Simulation summary

| compound | space group | system | theory | remark | result |
|---|---|---|---|---|---|
| BaMnCO3F2 | P63/m | spins alternating (0001) planes | PBE0-1/3 | - | calculated bandgap energy 7.57 eV |
| Na3TaSe3Te | Cmc2_1 | - | GGA-PBEsol | - | calculated minimum direct energy gap 1.163 eV |
| ThZrTiO6 | Cm | uniaxially strained by -0.8% along [100] | HSE | - | volume 13.7 Å3/atom |
| SbAs5S3Se6 | Cm | - | HSEsol | - | calculated minimum direct energy gap 0.984 eV |
| ScPt2Zn | Fm-3m | - | GGA-PBEsol | without LO-TO splitting | maximum zone-center phonon frequency (no LO-TO splitting) 253 cm⁻¹ |
| TaNi2P2 | P-3m1 | - | SevenNet-l3i5 (machine-learned potential) | - | softest optical mode frequency at q = 0 (negative if unstable) 102.0 cm⁻¹ |
| CuGaOTe | P4/nmm | - | BEEF-vdW | - | volume 18.1 Å3/atom |
| ZrScGa4 | P6/mmm | - | PET-OMAD-S (machine-learned potential) | - | bulk elastic modulus 95 GPa |